(10-10)-oriented α-UO3 surface (P-3m1), 16.3 Å film by r2SCAN+D3(BJ) => electron affinity χ 5.74 eV
(11-20)-oriented BaHfAu2Ga2 surface (P-6m2), 6.7 Å film by hybrid DFT (HSE06) (remark: doubtful: it includes the strain energy of another functional's geometry) => surface energy 1.18 J m⁻²
Hf2MoPtSi2 (Pmc2_1), Ga substituting for Si (Ga_Si) (site 1 of 2), 1 in 8 by mBEEF (remark: doubtful: it includes the strain energy of another functional's geometry) => substitution energy E_sub 0.52 eV
SrZn3 (R-3m) by DFT-PBEsol => elastic tensor component C13 15.93 GPa, elastic tensor component C33 75.51 GPa, elastic tensor component C44 12.49 GPa, Voigt-Reuss-Hill Poisson ratio ν_VRH 0.281, longitudinal acoustic velocity (polycrystalline average) 3.858 km s⁻¹, aggregate shear-wave velocity VS 2.128 km s⁻¹
MgCd2S2Te (Cm) by DFT-PBEsol => bulk modulus B 52 GPa
In2Ga2SSe3 (Pm), 2D sheet, 2 layers by PET-OMat-S+D3(BJ) (machine-learned potential) => cleavage energy 0.30 J m⁻²
Nb5Pd4Au (P4/mmm) by PET-OMAD-S (machine-learned potential) => bulk modulus B 185 GPa
Hf4Ru5Sn (P4/mmm) by DFT-PBEsol => lowest optical phonon frequency at Γ (imaginary shown as negative) 51.53 cm⁻¹
Heusler MnFe2Ge by PBEsol+DMFT => largest screened d-shell local moment in the paramagnetic phase 2.774 μB, max. instantaneous d moment 3.093 μB
(100)-oriented CaTiIr2Ge surface (I-4m2), 4.0 Å film by hybrid DFT (HSE06) => calculated band gap Eg 0.00 eV
Cu2C3S3 (P-1), Zn substituting for Cu (Zn_Cu) (site 3 of 3), 1 in 8 by DFT (r2SCAN) => substitution energy E_sub -0.53 eV
TaW3S4Se4 (Pm) by GAM => average DOS within approximately ±0.4 eV of the Fermi level 0.287 states/eV per atom
Mg3Cd3S4Te2 (Cm), Li substituting for Mg (site 1 of 3), 1 in 9 by r2SCAN+rVV10+SOC (remark: doubtful: it includes the strain energy of another functional's geometry) => substitution energy E_sub 0.85 eV
Pd2AgCu5 (I4/mmm), Au substituting for Cu (Au_Cu) (next to 2 Ag, 6 Cu and 4 Pd), 1 in 20 by r2SCAN+rVV10+SOC => average DOS within approximately ±0.4 eV of the Fermi level 0.324 states/eV per atom
(010)-oriented CdZnS2 surface (Pna2_1), 11.9 Å film by r2SCAN+SOC (remark: doubtful: it includes the strain energy of another functional's geometry) => surface energy 0.45 J m⁻²
Pb5SnTe6 (C2/m) by hybrid DFT (HSE06) (remark: doubtful) => average electron effective mass 0.14 mₑ
Pb4SnS3Te2 (I4mm) by DFT (r2SCAN) => cell parameter a 4.394 angstrom, lattice parameter c 31.35 angstrom, volumetric mass density 7.128 g cm⁻³, mean nearest-neighbor separation 2.884 angstrom, average distance between S and its 6 nearest neighbours 3.064 angstrom
Ni2ZnAl2 (P4/mbm), Li substituting for Zn (Li_Zn), 25% Li by HSE12s => average DOS within approximately ±0.4 eV of the Fermi level 0.199 states/eV per atom
Ti4NiPt (P4/mmm) by HSE12s => average DOS within approximately ±0.4 eV of the Fermi level 0.540 states/eV per atom
Ca3Au4Sn (R-3m), In substituting for Au (14-fold site), 1 in 16 by DFT (r2SCAN) => cell parameter a 5.037 angstrom, lattice parameter c 25.01 angstrom, doped-site bond distance d_avg, averaged over the 14 nearest neighbours 3.332 angstrom, lattice volume change on a per-atom basis 1.368 %
(11-20)-oriented SnGe3Se3Te surface (R3m), 10.1 Å film by SCAN => calculated lowest direct bandgap 0.961 eV
thortveitite-type Sc2Ge2O7 by MS-B86bl => calculated width of the largest electronic gap close to EF 4.942 eV, calculated occupied-unoccupied gap 4.942 eV
Cd2Zn2Se3Te (Cm), As substituting for Se (As_Se) (site 1 of 6), 1 in 12 by DFT-PBEsol (remark: doubtful: it relaxed to a cell whose proportions differ from the given one's by over 8%) => substitution energy E_sub 1.81 eV
Sn3Ge5 (Cm), neutral vacant Sn site (Va_Sn) (site 3 of 3), 32-atom cell by DFT-PBEsol => average DOS within approximately ±0.4 eV of the Fermi level 0.218 states/eV per atom